Simulation summary

A C atom (in C4H9O; bonded to 3 H and C; one of 3 alike) of reacted tBuOH (split into C4H9O (on Hf) and H (on O)) on clean (-111)-oriented monoclinic HfO2 surface (adsorbed at a surface density of 0.76 × 10¹⁴ per cm²) was studied in r2SCAN ΔSCF on r2SCAN+rVV10 geometries (remark: not checked against measurements; other products may be lower), where its core-level C 1s binding-energy shift (relative to C bonded to 3 H and C in gaseous tBuOH) equals -0.53 eV, its initial-state part of the C 1s shift (relative to C bonded to 3 H and C in gaseous tBuOH) equals 0.58 eV and its final-state (screening) part of the C 1s shift (relative to C bonded to 3 H and C in gaseous tBuOH) equals -1.11 eV.

Within r2SCAN on HSE06 geometries, Ge on Al's site next to a vacancy of Al in wurtzite AlN [P63mc] (charge 0, spin 1, about C1 symmetry, nucleus: Al with 4 N at 1.87 to 1.90 Å, 3.17 Å from the atom with the most spin) (remark: the isotropic part lacks core polarization) is found to have an isotropic ²⁷Al hyperfine coupling a of -13.6 MHz and an axial ²⁷Al hyperfine coupling b (A∥ = a + 2b) of 0.35 MHz.